First-principles data

crystal  space group  case  theory  remark  result
a-InGaZnO (In:Ga:Zn = 10:1:1)  -  In atom (with a share of the trapped electrons; neighbours O at 2.16, 2.17, 2.18, 2.23 and 2.33 Å; nearest metal In at 3.15 Å; 2.03 Å from the defect) at an O vacancy (charge 0; the missing O was bonded to 3 In; nearest metals In at 1.9 Å, In at 2.0 Å, In at 2.3 Å, In at 3.5 Å and In at 3.8 Å)  LAK ΔSCF on r2SCAN geometries  not checked against measurements; a learned potential made the glass; it may ionize in a larger cell  core-level In 3d binding-energy shift (relative to its element's mean in the defect-free film) -0.44 eV
As substituting for Si at the coincidence interface of Si-terminated CoSi2(111) with Ru(0001)  -  substituting for Si 1.0 Å from the interface plane, one solute atom per 0.86 nm², matched at 7:13 surface cells, rotated by 5.2°, Ru strained by 2% and 2%  DFT-r2SCAN  not checked against measurements; an idealized interface, with no sites tried inside the Ru  segregation energy from a substitutional site in bulk CoSi2 (negative if bound) -0.04 eV
MnP-type NiSi(010) with one adsorbed Cl atom per cell  -  114 Å² surface cell  r2SCAN + Boltzmann transport  this method missed its lab check on pure metals  diffuseness 1 - p of electron scattering (share of drift momentum lost, 0 if specular) 0.582; added resistivity times thickness per surface of a thick film (averaged over current directions) 12.63 μΩ cm nm; added resistivity times thickness per surface of a thick film (current along [100]) 9.41 μΩ cm nm; added resistivity times thickness per surface of a thick film (current along [001]) 15.84 μΩ cm nm; diffuse-scattering cross-section per defect 21.6 Å²; rise in resistivity times thickness over the clean surface's, scaled to one defect per nm² 4.67 μΩ cm nm
low-density amorphous structure of InGaZnO$_{4}$ at 4.75 grams per cubic centimetre  -  O atom (neighbours Zn at 1.94 Å (which has 4 O), Zn at 1.95 Å (4 O), Zn at 2.04 Å (4 O), In at 2.23 Å (3 O); 3.5 Å from the defect) at an O vacancy holding one H (charge -1; as H on metal; the missing O was bonded to 1 In, 1 Ga and 1 Zn; nearest metals In at 1.7 Å, Zn at 1.8 Å, Ga at 2.3 Å, In at 3.7 Å and In at 4.2 Å)  DFT-r2SCAN  not checked against measurements; a learned potential made the glass; metals trap two of the electrons, and in HSE06 such forms are almost never as stable as charge +1; without the cell's charged background, about 0.2 eV higher per unit of positive charge; with the core hole its sign may differ  initial-state O 1s binding-energy shift (relative to its element's mean in the defect-free film) 0.02 eV; initial-state O 1s binding-energy shift (relative to the same atom without the defect) -0.74 eV
AlN(10$\bar{1}$0), initially unterminated, after 4.3 N/nm² were exchanged for 3 Br each  -  removal of one surface atom as AlBr3(g), surface area of 0.93 nm² per cell  rev-vdW-DF2//r2SCAN+rVV10  not checked against measurements; a rebuilt layer, which a real surface needn't reach; an upper bound  removal energy (at the easiest site found, with any ligands taken from the surface) 0.54 eV
heavily doped Ge (Fd-3m) with Al substituting for 0.463% of the host atoms (2.0×10²⁰ cm⁻³)  -  non-SOC calculation, ordered array of neutral impurities, host at its undoped r2SCAN lattice constants, conduction band edge defined at L  DFT-r2SCAN  the same calculation in HSE06 missed its lab check; the band edge that is followed isn't the host's outermost in this method  calculated change in the band gap on doping (between the host-like band edges) -0.004 eV
Si–C bond-breaking reaction of Si(OH)$_{3}$-CH$_{2}$SiH$_{3}$ (a cluster modeling SiC or SiCO) with HF$_{2}$⁻ in water  -  1 further explicit water, etchant at 1 mol/L, associative path  ωB97M-V/C-PCM//B3LYP-D4  this method missed its lab check; the change with temperature is unreliable; B3LYP-D4 and ωB97M-V disagree, so the saddle may be misplaced; with so few waters the separated reactants lie too high, so the etchant seems too reactive  log10 of the Eyring rate per bond in s⁻¹ (80 °C, 1 mol/L of etchant) -8.8
gaseous IrF(NH2)  -  name: amidofluoroiridium  r2SCAN-D4//ωB97X-D3(BJ)  not checked against measurements  anion vertical detachment energy 2.09 eV
a-InGaZnO (In:Ga:Zn = 5:1:6)  -  Zn atom (bonded to 4 O; 2.39 Å from the defect) at interstitial H (charge +1; as a hydroxyl; nearest metals Zn at 2.4 Å, Zn at 2.4 Å, In at 2.5 Å, Zn at 2.8 Å and In at 2.9 Å)  DFT-r2SCAN  not checked against measurements; a learned potential made the glass; without the cell's charged background, about 0.2 eV higher per unit of positive charge; with the core hole its sign may differ  initial-state Zn 1s binding-energy shift (relative to its element's mean in the defect-free film) -0.13 eV; initial-state Zn 1s binding-energy shift (relative to the same atom without the defect) -0.02 eV
amorphous Si3N4 with 4.3 NH2 and 4.3 NH per nm²  -  dicarbonyl(cyclopentadienyl)(ethyl)ruthenium adsorbed on a full inhibitor layer of acetic acid (bound by AcOH + NH2* → C2H3O2* + NH3; 4.3 per nm²), less one molecule per cell,, 1.16 nm² cell  ωB97M-V//r2SCAN+rVV10  not checked against measurements; one patch of a glass that a learned potential made; the slab has a lower form  molecular adsorption energy (negative if bound) -0.94 eV
gas-phase reaction MoO2(acac)2 → MoO2(acac) + acac  -  acac: acetylacetonato  a collision-limit estimate on ωB97M(2)//PBE0-D3(BJ)  not checked against measurements  log10 of an upper bound on the high-pressure rate constant in s⁻¹ (200 °C) -14.8; log10 of an upper bound on the high-pressure rate constant in s⁻¹ (300 °C) -8.5; log10 of an upper bound on the high-pressure rate constant in s⁻¹ (400 °C) -4.1
Ru_4 on clean NiAl(110)  -  putative global minimum, unreacted with the surface  RPBE  the same calculation in r2SCAN+rVV10 missed its lab check  binding energy per atom against isolated adatoms (positive if bound) 0.74 eV; energy to detach one atom as an isolated adatom 1.78 eV; energy per atom relative to the bulk metal 1.34 eV; binding energy per atom against free atoms (positive if bound) 4.64 eV; energy to split into adsorbed clusters of 2 and 2 atoms 1.52 eV
the product complex of the gas-phase reaction Si(CH3)3(N(CH3)2) + Si(OCH3)(OSiH3)3 → Si(CH3)3(OCH3) + Si(OSiH3)3(N(CH3)2)  -  singlet; second reactant: a molecular model of a methoxy group; surface modeled: silica  ωB97M-V//ωB97X-D3(BJ)  not checked against measurements  enthalpy at 298 K relative to the separated reactants -36.0 kJ/mol
reaction AsOI(g) → AsO(g) + I(g)  -  -  CCSD(T)//ωB97X-D3(BJ)  not checked against measurements  bond dissociation energy at 0 K 2.10 eV
c-CCCHCHCHCH/Rh(211)  -  -  RPBE//rev-vdW-DF2  the same calculation in rev-vdW-DF2 missed its lab check  formation energy (against CH4(g) and H2(g)) 7.54 eV
[Bi(H$_{2}$O)$_{8}$]^3+ + C$_{2}$O$_{4}$^2- = [Bi(C$_{2}$O$_{4}$)(H$_{2}$O)$_{6}$]^+ + 2 H$_{2}$O (aqueous)  -  ligand, in any protonation state: oxalate  PBE0-D3(BJ)/SMD//B3LYP-D4 with no outer waters  the same calculation in ωB97M-V/SMD missed its lab check; the method's mean absolute error on like measurements is 8.8 log units  log10 of the binding constant at 25 °C 19.7
ζ-niobia  -  Ta$_\text{Nb}$ center  DD-RSH-CAM  this charge state isn't settled  distance from the Ta atom to its nearest neighbour, O (charge +2) 1.81 Å; displacement of the Ta atom from the lattice site (charge +2) 0.17 Å; distance from the Ta atom to its nearest neighbour, O (charge 0) 1.81 Å; displacement of the Ta atom from the lattice site (charge 0) 0.03 Å
W solute at the (11$\bar{2}$1)[1$\bar{1}$00] symmetrical tilt grain boundary in hcp Ru  -  one impurity atom per 0.84 nm²  DFT-r2SCAN  not checked against measurements; the host has moments that may be an artifact  free-surface segregation energy from a substitutional site in bulk Ru (negative if bound) (solute at its most stable site on either fracture surface) -0.29 eV
single Al atom on freestanding pristine monolayer 1T-PtSe$_{2}$  -  -  RPBE on r2SCAN+rVV10 geometries  not checked against measurements; may not be converged  barrier to pass through the sheet from its deepest site 2.20 eV
α-PbO2-type TiO2 with 1 Y for Ti and 1 Sb for Ti in 8 formula units  -  lowest arrangement found, stress-free, space group C2  r2SCAN+rVV10  not checked against measurements; the α-PbO2-type cell's phonons weren't tested  mean bond length of Ti 1.932 Å; effective coordination number of Ti 5.3; mean bond length of Sb 2.013 Å; effective coordination number of Sb 5.9; mean bond length of Y 2.215 Å; effective coordination number of Y 5.8
titanium disilicide (TiSi$_{2}$)  Fddd, no. 70  Pt$_\text{Ti}$ center  DFT-r2SCAN  not checked against measurements  solution energy (against bulk Pt and bulk Ti) 1.31 eV
the gas-phase reaction BHI2 → BI + HI  -  -  transition-state theory on ωB97M-V//PBE0-D3(BJ) with Lindemann falloff  this method missed its lab check on main-group rates; the saddle lies below the separated products  log10 of the rate constant in s⁻¹ (300 °C, in 100 Pa of N2) -18.1
first saddle point along the Ge–O bond-breaking path for Ge(OGeH$_{3}$)(OH)$_{2}$-OGeH$_{3}$ (GeO$_{2}$ cluster model) + F⁻ in water  -  3 further explicit waters, etchant at 1 mol/L, associative path; at this point: Ge-F forms  ωB97M-V/SMD//B3LYP-D4  -  Ge-O Wiberg bond order (bond to the leaving group) 0.78; intrinsic atomic orbital charge on the central Ge 1.73 e; intrinsic atomic orbital charge on the leaving O -0.94 e; Ge-F Wiberg bond order (forming bond) 0.11
H$_{2}$S on the fluorinated α-Al$_{2}$O$_{3}$ (0001) face with 5.1 on-top F and 5.1 bridging F per square nanometre  -  molecularly adsorbed at 0.73 per nm²  r2SCAN+rVV10  -  shortest bond from adsorbate S to surface Al 2.51 Å; largest change in S-H bond length on adsorption 0.004 Å
gaseous CuCl(PF3)⁻  -  doublet, anion of: chloro(trifluorophosphine)copper  ωB97X-D3(BJ)  -  Cu-Cl distance 2.147 Å; Cu-P distance 2.210 Å; Cl-Cu-P angle 178 degrees
NbSi$_{2}$(10$\bar{1}$2) slab with one Ge atom substituted at the Nb site 1.2 Å below its Si-terminated surface  -  Ge moves off-site on relaxation  rev-vdW-DF2  this method missed its lab check on pure metals  substitution energy (Ge taken from solid Ge, Nb returned to solid Nb) 2.08 eV; segregation energy (from the like site 4.1 Å deep, negative if this site is favored) -2.20 eV
free-standing (010) slab of polar orthorhombic (Pca21) Hf$_{0.5}$Zr$_{0.5}$O$_{2}$ with 4 cation layers  -  polar axis along c, alternating Hf and Zr planes, clean surfaces  PBEsol on r2SCAN+rVV10 geometries  not checked against measurements  surface energy (mean of both faces) 1.79 J/m2; energy relative to the bulk monoclinic (P21/c) phase 796.3 meV per cation; energy of the crystal that it was cut from relative to the bulk monoclinic (P21/c) phase 55.2 meV per cation; magnitude of the difference between its faces' vacuum levels 0.00 eV
GaAs (F-43m) with Te on 3.12% of the As sites (6.9×10²⁰ cm⁻³)  -  periodic array of neutral dopants, at the undoped r2SCAN lattice, no spin-orbit coupling  HSE06 on r2SCAN geometries  not checked against measurements  number of free electrons per dopant 1; calculated band gap of the undoped host 1.304 eV
amorphous In-Ga-Zn oxide (In:Ga:Zn = 2:3:1)  -  Zn atom (bonded to 4 O; 3.35 Å from the defect) at an O vacancy holding two H (charge +2; as one H on metal and a hydroxyl; the missing O was bonded to 1 In and 2 Ga; nearest metals Ga at 2.0 Å, In at 2.0 Å, Ga at 2.5 Å, Zn at 3.5 Å and Ga at 3.5 Å)  HSE06 on r2SCAN geometries  such values missed their lab check; a learned potential made the glass  quadrupole coupling C_Q of ⁶⁷Zn -22.0 MHz
C15 HfZn2  Fd-3m  -  optB88-vdW//rev-vdW-DF2  not checked against measurements  energy of formation -0.20 eV/atom
aluminium (Al)  Fm$\bar{3}$m, no. 225  freestanding nanowire (growth direction [100], diameter 0.87 nm), 15 atoms in one repeat length  DFT-r2SCAN  -  mean change in bond length on relaxing from the ideal cut -1.1 %; largest distance between nuclei across the wire 8.2 Å
polar orthorhombic (Pca21) Hf$_{0.5}$Zr$_{0.5}$O$_{2}$ with Sc on 12.5% of the cation sites and compensating vacancies on 3.12% of the O sites  -  zero stress, one Hf$_{14}$Zr$_{14}$Sc$_{4}$O$_{62}$ special quasirandom structure (SQS)  r2SCAN+rVV10  -  density 7.680 g/cm³; effective polar phonon frequency 264 cm-1